Computed values

LiCu₂AsS₄ [I-42m] | HSE | calculated E_gap: 1.9 eV
Na₄CuAgAs₂ [C2/m] | r2SCAN+rVV10 | magnetization M: 0.0 Bohr magnetons per atom
KCr2Te4 [Pmmn] | r2SCAN+rVV10 (remark: the magnetic order is undecided) | largest atomic magnetic moment: 3.06 Bohr magnetons | saturation magnetisation μ_0M_s: 0.29 T | modulus of the electron spin polarization P(EF): 42 % | energy of the lowest non-ferromagnetic order relative to the ferromagnetic state: 0.0 meV per magnetic atom
Sn4SbTe2 [R-3m] | r²SCAN | mean atomic volume: 32 Å3/atom
(001) Ti₂Nb₂N₃ surface [Pmma] | r²SCAN | vacuum work function: 3.0 eV
Co₆B₂As [Immm], H interstitial defect (Hᵢ) | r²SCAN | H binding energy (one added atom): -0.15 eV | ΔV on adding one H atom: 1.9 Å³ | net spin moment change of the simulation cell after inserting one hydrogen atom: -0.15 Bohr magnetons | total moment difference M_tot(host) − M_tot(host + one H atom): 0.15 Bohr magnetons
TaPd₃ [Pmmn] | r²SCAN | magnetization M: 0.0 Bohr magnetons per atom
CaTbScO₄ [P2₁2₁2₁] | r²SCAN (remark: 4f moments left out) | magnetization M: 0.0 Bohr magnetons per atom